DFT results

Compound & Symmetry & Case & Theory & Remark & Surface energy [J/m²] \\
\hline
(010)-oriented BiInCuCo surface & Pmc2$_1$ & slab thickness = 5.5 Å & vdW-DF2 & doubtful: it includes the strain energy of another functional's geometry & 0.09 \\
(010)-oriented RuBa$_2$O$_2$Se$_2$ surface & C2/m & slab thickness = 4.0 Å & r2SCAN meta-GGA & - & 0.61 \\
Au13Cu2 & P-1 & (110) surface, 7.9 Å film & HSE06 hybrid DFT & doubtful: it includes the strain energy of another functional's geometry & 1.05 \\
(11$\bar{2}$0)-oriented Ca$_2$NH surface & R$\bar{3}$m & slab thickness = 3.5 Å & r2SCAN meta-GGA & - & 1.03 \\